At the DFT (r2SCAN) level, the (105) surface of Hf2N in I41/amd shows a workfunction of 3.00 eV. At the rev-vdW-DF2 level, the (0001) surface of Zr2N3H2 in R-3m shows a workfunction of 2.80 eV. At the DFT (r2SCAN) level, the (201) surface of Pd4Mg in P213 shows a workfunction of 4.56 eV. According to DFT (r2SCAN), the (010) surface of AlZr3Ge2Si3 in Cmcm has a workfunction of 4.52 eV. At the DFT-PBEsol level, the (0001) surface of Hg2Ta3Zr2C4 in P-3m1 shows a workfunction of 4.49 eV. According to r2SCAN+rVV10, the (010) surface of NbBaO3 in Cmcm has a workfunction of 1.65 eV. At the rev-vdW-DF2 level, the (001) surface of MoTiSe in P4/nmm shows a workfunction of 4.16 eV. According to DFT (r2SCAN), the (100) surface of Nb2TaO6 in P-421m has a workfunction of 4.19 eV. According to DFT (r2SCAN), the (110) surface of Ru2Ba3O9 in Cmcm has a workfunction of 3.98 eV. At the DFT-PBEsol level, the (107) surface of CuAcSb2 in I4/mmm shows a workfunction of 3.80 eV. At the DFT (r2SCAN) level, the (11-23) surface of AlNiSi in R-3m (without spin polarization) shows a workfunction of 4.54 eV. At the DFT (r2SCAN) level, the (201) surface of Li11Ti24N36 in Cmmm shows a workfunction of 4.84 eV. At the DFT (r2SCAN) level, the (110) surface of AlMoSi in I4mm shows a workfunction of 4.13 eV. At the DFT (r2SCAN) level, the (10-10) surface of TaTi2C2N in P63/mmc shows a workfunction of 3.72 eV. At the DFT (r2SCAN) level, the (30-31) surface of Co5Th in P6/mmm shows a workfunction of 3.73 eV. At the DFT (r2SCAN) level, the (10-10) surface of ordered Hf0.5Ti0.5N in P63/mmc shows a workfunction of 2.97 eV.